DFT-LDA gives the MoPt(1 0 1) surface in P4/mmm (9.0 Å film) a density of electronic states g(E) within roughly 0.2 eV on either side of the Fermi level of 1.015 states/eV per atom.

DFT-LDA predicts that the L10 FeNi(1 1 0) surface (10.5 Å film) has a density of electronic states g(E) within roughly 0.2 eV on either side of the Fermi level of 0.945 states/eV per atom and a maximum spin magnetic moment on a single atom of 2.871 μ_B.

GGA-PBEsol gives Sc₃Pt₃CuGe₂ in P-62m a density of electronic states g(E) within roughly 0.2 eV on either side of the Fermi level of 0.524 states/eV per atom, a Voigt–Reuss–Hill shear modulus of 67.28 GPa, a Young's modulus (Voigt–Reuss–Hill average) of 176.7 GPa, a C11 of 261.7 GPa, a C12 of 113.0 GPa and a C13 of 120.2 GPa.

HSE predicts that Mo₂CSi in P-6m2 has a density of electronic states g(E) within roughly 0.2 eV on either side of the Fermi level of 0.276 states/eV per atom and an average Fermi velocity of 5.528 10⁵ m/s.